Simulation summary

formula & symmetry & theory & remark & result \\
\hline
bcc tin & - & DFT (PBE) & - & mean density of states in a window of roughly ±0.2 eV centred on E$_{F}$ 0.571 states/eV per atom; mean carrier speed at the Fermi energy 14.97 10⁵ m/s; C$_{11}$ 32.33 GPa; C$_{12}$ 51.49 GPa; C$_{44}$ 13.63 GPa \\
cubic VTi & No. 221 & DFT (PBE) & doubtful & mean density of states in a window of roughly ±0.2 eV centred on E$_{F}$ 2.296 states/eV per atom; mean carrier speed at the Fermi energy 3.014 10⁵ m/s; relative total energy (P$\bar{6}$m2 phase taken as zero) -75.51 meV/atom \\